[DFT-r2SCAN] Be3TaN3 in P63/mmc, neutral N vacancy: M_tot(with vacancy) − M_tot(pristine) = 1 μB
[DFT-r2SCAN] Sr₈O₇(O₂) in R3̄m, No. 166, (022̄1) facet: specific surface energy = 0.83 J/m^2